DFT-r2SCAN predicts that orthorhombic magnesium orthostannate (Mg<sub>2</sub>SnO<sub>4</sub>) (Pbam) has an elastic tensor component C<sub>11</sub> of 303 GPa, an elastic tensor component C<sub>12</sub> of 77.6 GPa, an elastic tensor component C<sub>13</sub> of 41.7 GPa, an elastic tensor component C<sub>22</sub> of 274 GPa, an elastic tensor component C<sub>23</sub> of 101 GPa and an elastic tensor component C<sub>33</sub> of 326 GPa.

DFT-r2SCAN predicts that Y2Ni4GaSi3 (P-4m2) has a L* of 74, an a* coordinate in CIELAB color space of 1, a CIELAB b* of 7 and a CIELAB chroma C* of 7.

DFT-r2SCAN gives ZrTiRu (P4/nmm) a shortest Ti–Ru bond length of 2.65 Å and a shortest Zr–Ru bond length of 2.83 Å.

DFT-HSE06 gives trigonal Fe<sub>2</sub>CuBa<sub>3</sub>O<sub>9</sub> (P-3m1) a computed band gap of 0.00 eV.

DFT-r2SCAN predicts that cubic Cr<sub>4</sub>AlSe<sub>8</sub> (F-43m) has an Al 3p orbital occupancy per atom of 1.6, a Cr 3d orbital occupancy per atom of 4.7, a centre of gravity of the occupied Cr 3d states with respect to the Fermi energy of -2.09 eV, a Se 4p orbital occupancy per atom of 4.5 and a centre of gravity of the occupied Se 4p states with respect to the Fermi energy of -2.82 eV.

r²SCAN + SOC gives rhombohedral BiNa<sub>2</sub>CsCl<sub>6</sub> (R3) a VB spin splitting of 24 meV, a conduction-band spin splitting Δ<sub>c</sub> of 20 meV and a spin-splitting strength α in the conduction band of 0.18 eV Å.

DFT-r2SCAN predicts that cubic AgPdMgSc (F-43m) has a formation energy per atom of -0.53 eV/atom.

r²SCAN+rVV10 gives trigonal RhCaRbCl<sub>6</sub> (P312) an electron effective mass of 8.20 m_0.

DFT-r2SCAN predicts that tetragonal Zr<sub>2</sub>As (I4/mmm) has an average volume per atom of 19.7 Å^3/atom.

r²SCAN+rVV10 gives triclinic C<sub>6</sub>H<sub>8</sub>BaN<sub>6</sub>O<sub>8</sub> (P-1) an in-plane m<sub>e</sub>* of 4.6 m_0, a density-of-states mass of conduction electrons of 7.9 m_0, an effective density of states in the conduction band at 300 K of 5.6e+20 cm^-3, an energy separation to the next conduction band of 0.04 eV, a m<sub>h</sub>* of 26 m_0 and an in-plane hole effective mass m*<sub>h</sub>,∥ of 25 m_0.

DFT-r2SCAN predicts that orthorhombic AgPd<sub>5</sub>Ca<sub>6</sub> (Cmmm) has a Pd 4d orbital occupancy per atom of 9.7, a centre of gravity of the occupied Pd 4d states with respect to the Fermi energy of -2.69 eV, an Ag 4d orbital occupancy per atom of 9.9 and a centre of gravity of the occupied Ag 4d states with respect to the Fermi energy of -5.16 eV.

r²SCAN+rVV10 gives Au(AsF6)F (P21/c) a magnetic moment per atom of 0.00 μB per atom.

DFT-r2SCAN predicts that SrZnGa3 (I-4m2) has a R at λ = 450 nm of 60 %, a R at λ = 550 nm of 60 %, a R at λ = 633 nm of 55 % and a R at λ = 650 nm of 54 %.

DFT-r2SCAN predicts that orthorhombic SrK<sub>4</sub>Si<sub>3</sub>O<sub>9</sub> (Ama2) has a principal EFG component V<sub>zz</sub> at the Sr site of -4.94 ×10²¹ V/m², an electric field gradient asymmetry η at the strontium nucleus of 0.29, a magnitude of the Sr quadrupole coupling constant of 36.4 MHz and a highest-frequency Sr NQR line of 6.03 MHz.

r²SCAN+rVV10 predicts that C3H6N6O (P21/c) has an avg. Bader vol. (C) of 7.9 Å³, an avg. Bader vol. (H) of 5.9 Å³, an avg. Bader vol. (O) of 15.9 Å³ and an avg. Bader vol. (N) of 12.1 Å³.

DFT-r2SCAN gives orthorhombic ZnRhRuHf (Pmmm) a shortest Hf–Ru bond length of 2.70 Å and a shortest Rh–Zn bond length of 2.70 Å.